Within r2SCAN+rVV10, a wurtzite Zn0.67Mg0.33O(0001) film sandwiched between Si-terminated NiSi2(111) electrodes under short-circuit conditions (8 cation planes thick, ordered alloy with zigzag chains of the rarer cation, fluorite-type NiSi2 strained to fit the film, abrupt single-domain model, at the interface that the polarization points toward) (remark: not checked against measurements; the film reconstructed here) is found to have an areal density of Mg(film)–Ni(electrode) contacts of 1.2 per nm², a minimum d(Mg–Ni) across the interface (film Mg, electrode Ni) of 2.94 Å and a mean interfacial bond length between film Mg and electrode Ni of 2.94 Å.